Calculated properties

At the transition-state theory on rev-vdW-DF2//r2SCAN+rVV10 level, the reaction O-H* + Ru(EtCp)2 → O-Ru(EtCp)* + EtCpH (Ru(EtCp)2 = bis(ethylcyclopentadienyl)ruthenium) at a full inhibitor layer of (3-aminopropyl)triethoxysilane (bound by APTES + H* → SiC7H18NO2* + C2H6O; 1.4 per nm²) on a-SiO₂ with a surface OH coverage of 4.1 per nm² (1.45 nm² supercell, gas pressure 10 Pa) (remark: not checked against measurements; an unconfirmed saddle; one patch of a glass that a learned potential made; the slab has a lower form; with estimated vibrations) shows an activation energy for reaction out of the adsorbed state from the Arrhenius equation at 250 °C of 2.66 eV, a lg(k/s⁻¹) for the reaction starting from the adsorbed state, 250 °C of -14.6, a log10 of the reverse rate constant in s⁻¹ at 250 °C of 7.1 and a log10 of the reactive sticking probability at 250 °C of -26.3.
According to transition-state theory on optB88-vdW//r2SCAN+rVV10, the reaction Ru(EtCp)2 → C14H17Ru* + H* (by C-H scission; Ru(EtCp)2 = bis(ethylcyclopentadienyl)ruthenium) at a full inhibitor layer of butylamine (bound by BuNH2 → C4H10N* + ½ H2; 2.5 per nm²) on bare Ru(0001) (1.57 nm² cell, gas at 10 Pa) (remark: not checked against measurements; an unconfirmed saddle; with estimated vibrations) has an activation energy for reaction out of the adsorbed state from the Arrhenius equation at 250 °C of 0.98 eV, a lg(k/s⁻¹) for the reaction starting from the adsorbed state, 250 °C of 3.4, a log10 of the reverse rate constant in s⁻¹ at 250 °C of 5.9 and a log10 of the reactive sticking probability at 250 °C of -5.9.